DFT results

- SrB2Se4 (I422): derived from G0W0 with the Bethe-Salpeter equation (from r2SCAN) and from G₀W₀@r2SCAN Eb/Eg,dir (lowest singlet exciton, minimum direct G0W0 gap) 5.5 %